an optimally tuned hybrid with spin-orbit coupling gives TlGe2IBr4 (space group I4/mcm) a calculated energy gap of 2.6 eV.

r2SCAN meta-GGA gives Ca₃Ni₂ (space group I4/mmm) a volumetric mass density of 2.95 g/cc, a ΔE vs. competing phases of 258 meV/atom, an E_coh of 2.94 eV per atom and a DOS at EF of 0.63 per eV per atom.

r2SCAN meta-GGA gives LiTiNi₂ (space group Fm3̄m) a solar absorptance of a flat surface of 40 %, a plasmonic quality factor −ε1/ε2 at 350 nm of 0.27, a reflectivity at 350 nm of 60 %, a visible light transmittance of a film 10 nm thick of 23 %, a polarization-dependent reflectance difference (350 nm) of 0 points and a plasma frequency anisotropy ωp,mid/ωp,max along the principal axes of 1.

r2SCAN meta-GGA predicts that Ag6In2H (space group Fm-3m) has a volume per atom of 17 Å3/atom.

the Bethe-Salpeter equation (on r2SCAN's bands) predicts that CsIF6 (space group R-3) has a BSE binding energy of the lowest singlet exciton of 2.287 eV, an energy separation from S1 to the first bright excitonic state of 0.000 meV, a total oscillator strength per unit volume of the lowest-energy bright exciton of 2.10 per nm³ and an energy of the lowest singlet exciton relative to the lowest triplet of 1697.2 meV.

HSE06+D3 gives RbBaAs (space group P6₃/mmc) a ΔHf of -1.0 eV per atom.

HSE06 hybrid DFT gives Ta₂O₃F₄ (space group P4/m) a static dielectric constant of 11.

HSE06 hybrid DFT gives Al(IO3)2F (space group P4bm) a calculated energy gap of 4.6 eV.

r2SCAN+rVV10 gives lanthanum monogermanide (LaGe) (space group Cmcm) a magnetic moment of 0.2 Bohr magnetons per atom.

r2SCAN meta-GGA predicts that Na₅SbS₄Cl₂ (space group Amm2) has a high-frequency dielectric constant of 3.20.

r2SCAN meta-GGA gives TiRuGe (space group Ima2) a ΔHf of -0.7 eV per atom.

r2SCAN+rVV10 predicts that Cs₂PdBr₄Cl₂ (space group I4/mmm) has a calculated Kane parameter Ep for the transition across the lowest direct bandgap of 0.00 eV.